Simulation summary

Formula, Space group, Case, Functional, Remark, Surface energy [J/m²]
(100) gamma-Cd(OH)2 surface, -, -, DFT (r2SCAN), -, 0.7
(0001) VMnCo3Si surface, R3m, -, DFT (r2SCAN), -, 2.3
(010) Tb2CdS4 surface, Pnma, another termination, DFT (r2SCAN), may be polar, 0.9
(331) pyrochlore Sc2Ge2O7 surface, -, -, DFT (r2SCAN), -, 1.7
Na3Li(C2O4)2, P1, (11-1) surface, DFT (r2SCAN), -, 0.3
ScTi8O6, P-3m1, (0001) surface, DFT (r2SCAN), -, 1.3
(001) Cu4Ga3AlTe8 surface, C2, -, r2SCAN+rVV10, -, 0.5
IrGa32As7P24, P-43m, (100) surface, DFT (r2SCAN), -, 1.2
(010) Co2SiP surface, P21/c, without spin polarization, DFT (r2SCAN), perhaps lowered by a distortion, 1.9
(11-20) SrInGe4N7 surface, P63mc, -, DFT (r2SCAN), -, 1.7
(001) Mo2Te3Se surface, Cmce, -, r2SCAN+rVV10, -, 0.2
KWO3, P63/mmc, (10-11) surface, r2SCAN+rVV10, -, 1.2
(10-11) PbCoMnF6 surface, P312, -, DFT (r2SCAN), -, 0.4
(110) MgBe2(PO4)2 surface, P21/c, -, DFT (r2SCAN), -, 0.6
(110) Ni2BeSi surface, Fm-3m, without spin polarization, DFT (r2SCAN), -, 1.8
(001) Sr2ZrTiN4 surface, P4/nmm, -, DFT (r2SCAN), -, 0.8